Simulation summary

At the binary-encounter-Bethe (BEB) theory on G0W0 levels//ωB97X-D3(BJ) level, gaseous SbMe2(NEtMe) (name: (ethylmethylamido)dimethylantimony) (remark: not checked against measurements) shows a Maxwellian EII rate coefficient at kT_e = 2 eV of 9.5e-16 m³/s, a Maxwellian EII rate coefficient at kT_e = 3 eV of 6.3e-15 m³/s, a Maxwellian EII rate coefficient at kT_e = 5 eV of 3.6e-14 m³/s and a Maxwellian EII rate coefficient at kT_e = 10 eV of 1.7e-13 m³/s.
At the binary-encounter-Bethe (BEB) theory on G0W0 levels//ωB97X-D3(BJ) level, gaseous B(CO) (name: carbonylboron) (remark: not checked against measurements) shows a Maxwellian EII rate coefficient at kT_e = 2 eV of 1.3e-16 m³/s, a Maxwellian EII rate coefficient at kT_e = 3 eV of 1e-15 m³/s, a Maxwellian EII rate coefficient at kT_e = 5 eV of 6.5e-15 m³/s and a Maxwellian EII rate coefficient at kT_e = 10 eV of 3.3e-14 m³/s.
At the binary-encounter-Bethe (BEB) theory on G0W0 levels//ωB97X-D3(BJ) level, gaseous ReO3(NH2) (name: amidotrioxorhenium) (remark: not checked against measurements) shows a Maxwellian EII rate coefficient at kT_e = 2 eV of 1.3e-16 m³/s, a Maxwellian EII rate coefficient at kT_e = 3 eV of 1.4e-15 m³/s, a Maxwellian EII rate coefficient at kT_e = 5 eV of 1.1e-14 m³/s and a Maxwellian EII rate coefficient at kT_e = 10 eV of 6.7e-14 m³/s.
At the binary-encounter-Bethe (BEB) theory on G0W0 levels//ωB97X-D3(BJ) level, gaseous GeCl2(SMe2) (name: dichloro(dimethyl sulfide)germanium) (remark: not checked against measurements) shows a Maxwellian EII rate coefficient at kT_e = 2 eV of 7e-16 m³/s, a Maxwellian EII rate coefficient at kT_e = 3 eV of 5.4e-15 m³/s, a Maxwellian EII rate coefficient at kT_e = 5 eV of 3.3e-14 m³/s and a Maxwellian EII rate coefficient at kT_e = 10 eV of 1.6e-13 m³/s.
At the binary-encounter-Bethe (BEB) theory on G0W0 levels//ωB97X-D3(BJ) level, gaseous ScCl3(NHMe2) (name: trichloro(dimethylamine)scandium) (remark: not checked against measurements) shows a Maxwellian EII rate coefficient at kT_e = 2 eV of 4.4e-16 m³/s, a Maxwellian EII rate coefficient at kT_e = 3 eV of 4.2e-15 m³/s, a Maxwellian EII rate coefficient at kT_e = 5 eV of 2.9e-14 m³/s and a Maxwellian EII rate coefficient at kT_e = 10 eV of 1.6e-13 m³/s.
According to binary-encounter-Bethe (BEB) theory on G0W0 levels//ωB97X-D3(BJ), gaseous RuOI2 (name: diiodooxoruthenium) (remark: not checked against measurements; a ground state's spin is unsure) has a Maxwellian EII rate coefficient at kT_e = 2 eV of 8.6e-16 m³/s, a Maxwellian EII rate coefficient at kT_e = 3 eV of 6.1e-15 m³/s, a Maxwellian EII rate coefficient at kT_e = 5 eV of 3.4e-14 m³/s and a Maxwellian EII rate coefficient at kT_e = 10 eV of 1.5e-13 m³/s.
At the binary-encounter-Bethe (BEB) theory on Hartree-Fock orbitals with an ωB97M-V threshold level, gaseous Ni(C2H4)(CO) (name: carbonyl(ethylene)nickel) (remark: not checked against measurements; its ionization threshold is unsure) shows a Maxwellian EII rate coefficient at kT_e = 2 eV of 4.8e-16 m³/s and a Maxwellian EII rate coefficient at kT_e = 3 eV of 2.7e-15 m³/s.
At the binary-encounter-Bethe (BEB) theory on G0W0 levels//ωB97X-D3(BJ) level, gaseous Ir(SiH3) (name: (silyl)iridium) (remark: not checked against measurements) shows a Maxwellian EII rate coefficient at kT_e = 2 eV of 7.9e-16 m³/s, a Maxwellian EII rate coefficient at kT_e = 3 eV of 5.2e-15 m³/s, a Maxwellian EII rate coefficient at kT_e = 5 eV of 2.7e-14 m³/s and a Maxwellian EII rate coefficient at kT_e = 10 eV of 1.2e-13 m³/s.